{"compound": "WMo3VC5", "space_group": "Amm2", "method": "vdW-DF-cx", "density of states within about 0.2 eV of the Fermi energy [states/eV per atom]": 0.394}
{"compound": "AuCu2Li", "space_group": "I-4m2", "method": "BEEF-vdW", "density of states within about 0.2 eV of the Fermi energy [states/eV per atom]": 0.290, "mean Fermi speed [10⁵ m/s]": 9.474}
{"compound": "Fe3GeO4", "space_group": "#121", "system": "at 3 GPa", "method": "PBEsol", "remark": "not the ground state", "density of states within about 0.2 eV of the Fermi energy [states/eV per atom]": 0.689, "spin polarization P close to the Fermi level [%]": -98.50, "maximum site-projected spin moment [Bohr magnetons]": 3.374}
{"compound": "Pb2Cd2SeTe3", "space_group": "#139", "system": "on the lattice of Sn2Cd2SeTe3", "method": "r²SCAN", "density of states within about 0.2 eV of the Fermi energy [states/eV per atom]": 0.207}
{"compound": "LaAu2Cd2", "space_group": "#139", "system": "on the lattice of LaAu2Zn2", "method": "WC", "density of states within about 0.2 eV of the Fermi energy [states/eV per atom]": 0.578}
{"compound": "LaEuAg2Cu2Ge4", "space_group": "#21", "method": "PBEsol", "density of states within about 0.2 eV of the Fermi energy [states/eV per atom]": 0.757, "spin polarization P close to the Fermi level [%]": 61.88, "maximum site-projected spin moment [Bohr magnetons]": 6.723}
{"compound": "Pt2PdCo3", "space_group": "#156", "method": "LDA", "density of states within about 0.2 eV of the Fermi energy [states/eV per atom]": 1.078, "spin polarization P close to the Fermi level [%]": -59.11, "maximum site-projected spin moment [Bohr magnetons]": 1.890}
{"compound": "MoRu2Zn", "space_group": "Fm-3m", "method": "PBEsol", "density of states within about 0.2 eV of the Fermi energy [states/eV per atom]": 0.258, "mean Fermi speed [10⁵ m/s]": 4.765, "Voigt–Reuss–Hill shear modulus [GPa]": 101.4, "Young's modulus E in the Hill approximation [GPa]": 270.2, "second-order elastic constant C11 [GPa]": 375.7, "second-order elastic constant C12 [GPa]": 216.8}